Calculated properties

[PBEsol] wurtzite GaN (P63mc), interstitial Ru (Ru_i) diffusion, path: the lowest for long-range travel within one plane, charge +2 (remark: a change of spin could lower the barrier; not checked against measurements): ΔP_min, lowest principal value of the transition-state elastic dipole tensor less the orientational average of the ground-state one (P > 0 for expansion) = 0.8 eV, middle eigenvalue of ΔP = P_saddle − ⟨P_ground state⟩, with ⟨ ⟩ the average over orientations (positive for lattice expansion) = 6.6 eV, largest principal value of the saddle-point elastic dipole tensor relative to the orientationally averaged ground-state dipole tensor (positive for lattice expansion) = 19.0 eV